Computed values

| crystal | symmetry | system | functional | remark | result | measured |
|---|---|---|---|---|---|---|
| Ta₇Co | I4/mmm, No. 139 | - | DFT-LDA | - | density of states within about 0.2 eV of the Fermi level 0.874 states/eV per atom; spin polarisation near the Fermi level 0.85 %; largest spin moment on one atom 0.378 μB | - |
| CrAl | P4/nmm, No. 129 | - | r2SCAN meta-GGA | - | density of states within about 0.2 eV of the Fermi level 0.423 states/eV per atom; mean Fermi velocity 4.088 10⁵ m/s; shear modulus (Hill average) 117.7 GPa; Young's modulus (Hill average) 287.3 GPa; elastic constant C11 321.8 GPa; elastic constant C12 99.77 GPa | - |
| MgRuCo₂C | P4/mmm, No. 123 | +3% biaxial strain in the (001) plane, other dimensions held | r2SCAN meta-GGA | doubtful: the run may have ended in a false, metastable or unconverged electronic or spin state | density of states within about 0.2 eV of the Fermi level 0.816 states/eV per atom; spin polarisation near the Fermi level -57.89 %; largest spin moment on one atom 1.571 μB; orbital moment of the most magnetic element 0.056 μB; energy relative to the unstrained cell 37.82 meV/atom; mean in-plane stress, positive in tension 9.153 GPa | - |
| NiCuAl₄ | C2/m, No. 12 | - | HSE12s | - | density of states within about 0.2 eV of the Fermi level 0.293 states/eV per atom | - |
| Y₂Nb₃VGe₄ | C222, No. 21 | - | r2SCAN meta-GGA | - | density of states within about 0.2 eV of the Fermi level 0.346 states/eV per atom | - |
| Zr₆PdBi₂ | P-62m, No. 189 | - | GGA-PBEsol | - | density of states within about 0.2 eV of the Fermi level 0.698 states/eV per atom; shear modulus (Hill average) 58.47 GPa; Young's modulus (Hill average) 150.3 GPa; elastic constant C11 194.2 GPa; elastic constant C12 87.89 GPa; elastic constant C13 81.38 GPa | - |
| Sr₂Sn₂Bi | Cmmm, No. 65 | - | mBEEF | - | density of states within about 0.2 eV of the Fermi level 0.336 states/eV per atom | - |
| HfN | P6₃/mmc, No. 194 | -1.5% uniaxial strain along [0001] | r2SCAN meta-GGA | - | density of states within about 0.2 eV of the Fermi level 0.235 states/eV per atom; energy relative to the unstrained cell 4.481 meV/atom; uniaxial stress, positive in tension -8.502 GPa | - |
| Hf₂TaSe₄Te₂ | C2/m, No. 12 | - | r²SCAN+D3(BJ) | - | density of states within about 0.2 eV of the Fermi level 0.339 states/eV per atom | - |
| ReF₆ | R-3, No. 148 | at 1 GPa | DFT-LDA | - | density of states within about 0.2 eV of the Fermi level 0.964 states/eV per atom; spin polarisation near the Fermi level 95.73 %; largest spin moment on one atom 0.684 μB | - |
| Mg₂AlSi₂ | Immm, No. 71 | - | WC | - | density of states within about 0.2 eV of the Fermi level 0.349 states/eV per atom | - |
| LaNi₂AsN | Cmcm, No. 63 | +1.5% shear strain between [001] and [010] | GGA-PBEsol | - | density of states within about 0.2 eV of the Fermi level 0.699 states/eV per atom; energy relative to the unstrained cell 0.757 meV/atom; shear stress 1.137 GPa | - |
| Ta₃Nb | Cmcm, No. 63 | - | r2SCAN meta-GGA | - | density of states within about 0.2 eV of the Fermi level 1.253 states/eV per atom | - |
| CoRhAs₂ | Pmc2₁, No. 26 | - | HSE06 hybrid DFT | - | density of states within about 0.2 eV of the Fermi level 0.267 states/eV per atom; energy relative to the P21/m structure -6.71 meV/atom | - |
| Ba₃Zn₂Pb₂Si₂ | Cm, No. 8 | - | HSE06 hybrid DFT | - | density of states within about 0.2 eV of the Fermi level 0.158 states/eV per atom | - |
| TiNi6Ga | P4/mmm | - | r2SCAN meta-GGA | - | density of states within about 0.2 eV of the Fermi level 0.765 states/eV per atom | - |
| PdAu₂ | C2/m, No. 12 | - | r2SCAN meta-GGA | - | density of states within about 0.2 eV of the Fermi level 0.330 states/eV per atom | - |
| Pb₂SnNbO₆ | P4/mmm, No. 123 | - | GGA-PBEsol | - | density of states within about 0.2 eV of the Fermi level 0.380 states/eV per atom | - |
| ScSb | Pm-3m, No. 221 | - | GGA-PBEsol | - | density of states within about 0.2 eV of the Fermi level 1.348 states/eV per atom | - |
| NbWCN | Pm | - | r2SCAN meta-GGA | - | density of states within about 0.2 eV of the Fermi level 0.291 states/eV per atom | - |
| Mn₂CrSnS₆ | R3, No. 146 | - | GGA-PBEsol | - | density of states within about 0.2 eV of the Fermi level 0.504 states/eV per atom; spin polarisation near the Fermi level -25.69 %; largest spin moment on one atom 3.335 μB | - |
| HfTi₄N₅ | I4/mmm, No. 139 | +0.75% uniaxial strain along [110] | BEEF-vdW | - | density of states within about 0.2 eV of the Fermi level 0.440 states/eV per atom | - |
| Co₄PtPd₂Ni₃ | P4mm, No. 99 | at 20 GPa | v2-sregTM | - | density of states within about 0.2 eV of the Fermi level 0.961 states/eV per atom; spin polarisation near the Fermi level -63.97 %; largest spin moment on one atom 1.822 μB | - |
| MnFe₃Se₄ | P-42m, No. 111 | - | AM05 | - | density of states within about 0.2 eV of the Fermi level 1.089 states/eV per atom; spin polarisation near the Fermi level -33.67 %; largest spin moment on one atom 2.272 μB | - |
| Zr3NiO | Cmcm | - | GGA-PBEsol | - | density of states within about 0.2 eV of the Fermi level 0.670 states/eV per atom | - |
| Fe2PtNiN | P4/mmm | - | v2-sregTM | - | density of states within about 0.2 eV of the Fermi level 0.673 states/eV per atom; spin polarisation near the Fermi level -67.17 %; largest spin moment on one atom 2.683 μB | - |
| Fe₄NiGa₂ | R-3m, No. 166 | +1.5% biaxial strain in the (0001) plane | optB88-vdW | - | density of states within about 0.2 eV of the Fermi level 0.499 states/eV per atom; spin polarisation near the Fermi level 4.20 %; largest spin moment on one atom 2.180 μB | - |
| L12-ordered CoPt₃ | - | -0.5% uniaxial strain along [001] | WC | - | density of states within about 0.2 eV of the Fermi level 1.375 states/eV per atom; mean Fermi velocity 3.341 10⁵ m/s; spin polarisation near the Fermi level -39.62 %; largest spin moment on one atom 1.871 μB; magnetocrystalline anisotropy (positive for an easy axis) -0.027 meV/atom; magnetocrystalline anisotropy per volume (positive for an easy axis) -0.306 MJ/m³ | Co0.25Pt0.75 (alloy, disordered fcc, Fm-3m): magnetic anisotropy constant = 0.25 MJ/m³ (perpendicular anisotropy energy, (111)-textured 200 Å-class film grown at 200 °C on Pt underlayer); unstrained CoPt3 (L1_2 ordered, Pm-3m): ordered moment = 1.64 μB (for Co, bulk, chemically ordered, polarized neutron scattering) |
| Ir₂Cu₂Al₃ | I4mm, No. 107 | - | r2SCAN meta-GGA | - | density of states within about 0.2 eV of the Fermi level 0.212 states/eV per atom | - |
| InGeP | P63mc | -4.5% biaxial strain in the (11-20) plane | HSE06 hybrid DFT | - | density of states within about 0.2 eV of the Fermi level 0.271 states/eV per atom | - |
| Pd₂Ge | P-62m, No. 189 | on the lattice of Ni2Ge | r2SCAN meta-GGA | - | density of states within about 0.2 eV of the Fermi level 0.182 states/eV per atom | - |
| Y₃Co₂Sn₃ | C2/m, No. 12 | -2.25% biaxial strain in the (001) plane | r2SCAN meta-GGA | - | density of states within about 0.2 eV of the Fermi level 0.614 states/eV per atom; energy relative to the unstrained cell 13.07 meV/atom; mean in-plane stress, positive in tension -4.214 GPa | - |